{"formula": "2H-molybdenum disulphide", "sg": "P63/mmc, hexagonal", "case": "Ba_Mo defect", "xc": "r2SCAN+rVV10 with HSE06 band edges", "remark": "not converged with the cell's size; such peaks were too low in GaN", "luminescence peak if a centre of charge 0 captures an electron radiatively [eV]": 1.03}
{"formula": "C-type scandia", "case": "Zn_i defect", "xc": "r2SCAN with HSE06 band edges", "remark": "a lower state may be missing; such peaks were too low in GaN", "peak emission energy Eem for hole capture at charge 0 (if radiative) [eV]": 3.09}